{"formula": "ordered Mg0.4Cd0.4Hg0.2Se0.2Te0.8", "sg": "Cm, no. 8", "case": "-3% equibiaxial strain in (010), other strain components zero", "xc": "DFT (r2SCAN)", "lowest zone-center optical phonon frequency (negative if imaginary) [cm⁻¹]": 18.28}
{"formula": "ScAgCuIn", "sg": "F-43m", "xc": "hybrid DFT (HSE06)", "lowest zone-center optical phonon frequency (negative if imaginary) [cm⁻¹]": 104.0}